Calculated properties

Q: What does DFT-r2SCAN give for Re$_2$GaC (R3m, No. 160)?
A: The DOS within ~0.2 eV of E$_F$ is 0.737 states/eV per atom and the average Fermi velocity is 3.663 10⁵ m/s.

Q: What does HISS give for NbIrTiAl (F-43m) (on the lattice of NbIrCuAl)?
A: The DOS within ~0.2 eV of E$_F$ is 0.043 states/eV per atom, the spin polarization P close to the Fermi level is 92.04 % and the highest spin moment of any atom is 1.835 μB.